DFT results

According to r²SCAN, In6MoO12 (R-3) has a lattice thermal conductivity along the a axis at 300 K from the Boltzmann transport equation with r2SCAN of 7.27 W/m-K, a b-axis lattice thermal conductivity at 300 K from the Boltzmann transport equation with r2SCAN of 7.27 W/m-K, a κ_L along c at 300 K (r2SCAN-BTE) of 6.72 W/m-K, a phonon mean-free-path at a normalised accumulated thermal conductivity of 0.5 at 300 K (Peierls–Boltzmann equation, r²SCAN) of 65.4 nm, a directionally averaged lattice thermal conductivity κ_l at 300 K for a monoisotopic composition (Peierls–Boltzmann equation, r2SCAN) of 7.10 W/m-K and a proportion of heat-carrying phonon scattering due to four-phonon interactions in an r2SCAN BTE calculation at 300 K of 4.0 %.
At the r²SCAN level, ZnIn5Sn2O12 (I2_12_12_1, no. 24) shows a ΔE_f of -1.77 eV atom⁻¹.
At the r²SCAN level, zinc metasilicate ilmenite shows a density of 5.24 g/cm³, a signed distance to the hull of all other phases (positive above) of 115 meV per atom and a cohesive energy of 5.31 eV atom⁻¹. Experimentally, ZnSiO3 (R-3) has a density of 5.253 g/cm³ (ilmenite, X-ray density, powder X-ray diffraction).
According to HSEsol, Ir2Si3Te (P2_1, no. 4) has a magnetic moment of 0.00 μ_B/atom.
At the r²SCAN level, CoAl(BO3)2 (R32, no. 155) (nonmagnetic calculation) shows a ΔE_f of -2.42 eV atom⁻¹.
At the r²SCAN+rVV10 level, the (111) face of Pt3Zn2Ga (Pmmm, no. 47) shows a work function φ of 4.91 eV.
According to Boltzmann equation in PET-OMat, on a structure that the potential relaxed and DFT didn't, Ni6O7 (P-3m1) (temperature: 300) has a relative weight of the Wigner coherence term in κ_lat at 300 K (BTE with an ML interatomic potential) of 3.60 %, a fractional four-phonon scattering rate Γ_4/Γ_tot of heat-carrying phonons at 300 K from the Boltzmann transport equation (BTE) using an ML interatomic potential of 7.3 %, a MFP below which phonons contribute 50% of κ_lat at 300 K (ML potential, BTE) of 64.0 nm, a phonon thermal conductivity along a at 300 K from the BTE with MLIP force constants of 19.26 W/m-K, a MLIP-BTE κ_l ∥ b at 300 K of 19.26 W/m-K and a MLIP-based BTE lattice thermal conductivity along c at 300 K of 19.81 W/m-K.
At the r²SCAN level, BaNiO3 (P63cm) (temperature: 300) shows a κ_L along c at 300 K (r2SCAN-BTE) of 37.59 W/m-K.